According to r2SCAN, orthorhombic CDA (CsH₂AsO₄) [Fdd2] has an electric field gradient (EFG) Vzz at cesium nuclei of 4.09 ×10²¹ V/m², a ηQ(Cs) of 0.98, a modulus of the cesium nuclear quadrupole coupling e²Qq/h of 0.339 MHz, a highest ν_NQR(Cs) of 0.065 MHz, an electric field gradient (EFG) Vzz at hydrogen nuclei of 2.02 ×10²¹ V/m² and a ηQ(H) of 0.13.
According to r2SCAN, cubic AgZr₄S₈ [F4̄3m] has an electric field gradient (EFG) Vzz at silver nuclei of 0.00 ×10²¹ V/m², an electric field gradient (EFG) Vzz at zirconium nuclei of 0.57 ×10²¹ V/m², a ηQ(Zr) of 0.00, a modulus of the zirconium nuclear quadrupole coupling e²Qq/h of 2.41 MHz and a highest ν_NQR(Zr) of 0.722 MHz.
At the r2SCAN level, monoclinic Na₂AcNpO₆ [P2₁/c] shows an electric field gradient (EFG) Vzz at neptunium nuclei of 12.2 ×10²¹ V/m² and a ηQ(Np) of 0.63.
According to r2SCAN+rVV10, C16H34N6O4S2 [P-1] has an electric field gradient (EFG) Vzz at sulfur nuclei of 21.8 ×10²¹ V/m², a ηQ(S) of 0.46, a modulus of the sulfur nuclear quadrupole coupling e²Qq/h of 36.7 MHz and a highest ν_NQR(S) of 19.0 MHz.
At the r2SCAN level, Sr2AlTaO6 [P4/mmm] shows an electric field gradient (EFG) Vzz at strontium nuclei of 1.81 ×10²¹ V/m², a ηQ(Sr) of 0.00, a modulus of the strontium nuclear quadrupole coupling e²Qq/h of 13.3 MHz, a highest ν_NQR(Sr) of 2.22 MHz, an electric field gradient (EFG) Vzz at aluminum nuclei of 0.50 ×10²¹ V/m² and a ηQ(Al) of 0.00.
According to r2SCAN+U, triclinic Zr₉VO₂₀ [P1] has an electric field gradient (EFG) Vzz at vanadium nuclei of 5.02 ×10²¹ V/m², a ηQ(V) of 0.56, a modulus of the vanadium nuclear quadrupole coupling e²Qq/h of 6.31 MHz and a highest ν_NQR(V) of 1.31 MHz.
At the r2SCAN+U level, Ca2Fe2O5 [Pnma] shows an electric field gradient (EFG) Vzz at calcium nuclei of 2.91 ×10²¹ V/m², a ηQ(Ca) of 0.45, a modulus of the calcium nuclear quadrupole coupling e²Qq/h of 2.88 MHz and a highest ν_NQR(Ca) of 0.603 MHz.
At the r2SCAN level, orthorhombic Rh₂AlSi [Cmcm] shows an electric field gradient (EFG) Vzz at rhodium nuclei of -1.61 ×10²¹ V/m², a ηQ(Rh) of 0.75, an electric field gradient (EFG) Vzz at aluminum nuclei of -1.41 ×10²¹ V/m², a ηQ(Al) of 0.35, a modulus of the aluminum nuclear quadrupole coupling e²Qq/h of 4.98 MHz and a highest ν_NQR(Al) of 1.46 MHz.